Simulation summary

wurtzite AlN (space group P63mc), C on N's site next to Ga on Al's site, charge +1, spin 1, about C1 symmetry
functional: HSE06
remark: such values missed their lab check; not corrected for spin contamination; values under 150 MHz may be the supercell's
spin-spin contribution to the zero-field splitting D: 15165 MHz
magnitude of the transverse zero-field splitting from dipolar spin-spin coupling alone: 138 MHz

IGZO (space group No. 10), N dopant on an O site neighboring a N dopant on an O site, rows of ordered Ga and Zn, in charge state +2 with spin 1, on the O site coordinated by 2 Ga and 2 Zn (mean distance 1.99 Å) and the O site coordinated by 3 In and 1 Zn (mean distance 2.12 Å), near C1 point symmetry
functional: DD-PBE0 on HSE06 geometries
remark: such values missed their lab check; the ground state is unsure; not corrected for spin contamination
spin-spin contribution to the zero-field splitting D: 20804 MHz
magnitude of the transverse zero-field splitting from dipolar spin-spin coupling alone: 305 MHz